{"formula": "Cu2ScO4", "sg": "C2/c", "case": "at 600 K", "xc": "r²SCAN", "phonon thermal conductivity in the a direction inside one 100 nm grain [W/(m K)]": 5.3, "b-axis lattice thermal conductivity of a single 100 nm grain [W/(m K)]": 4.7, "intragrain lattice thermal conductivity along c for a grain size of 100 nm [W/(m K)]": 5.4}